Formula; System; Method; Remark; Surface density of contacts between the film's O and the electrode's Ru [per nm²]; Minimum distance between O in the film and Ru in the electrode [Å]; Mean separation of film O and electrode Ru atoms in contact across the interface [Å]; Surface density of contacts between the film's Zr and the electrode's Ru [per nm²]; Minimum distance between Zr in the film and Ru in the electrode [Å]; Mean separation of film Zr and electrode Ru atoms in contact across the interface [Å]
ferroelectric Pca2_1 ZrO2(111) film sandwiched between Ru(0001) electrodes under short-circuit conditions; 6 cation planes thick, hcp Ru strained to fit the film, abrupt single-domain model, polarization counted from cubic fluorite, with 1 O added for each outermost cation at its top interface, polarized toward the top interface, at the interface that the polarization points away from; r2SCAN+rVV10; not checked against measurements; 10.9; 1.98; 2.17; 30.6; 2.97; 3.42